{"formula": "amorphous HfO2 with 6.7 F atoms/nm²", "case": "surface Hf atom (bonded to 5 O and F, and to Cl of the adsorbate; 3.3 Å below the adsorbate-free surface's top heavy atom) beside intact adsorbed BCl3, coverage 0.84 per nm²", "xc": "r2SCAN ΔSCF on r2SCAN+rVV10 geometries", "remark": "its lab check passed, but had no case like this; one small patch, and a learned potential made the glass; the surface is metastable, as it has a lower form; its calibration, in a metal, may not carry over; less sure for a transition metal in a compound", "binding energy Eb of the hafnium 4f7/2 level with respect to the vacuum level of the surface without adsorbates (calibrated to one measured line) [eV]": 22.72}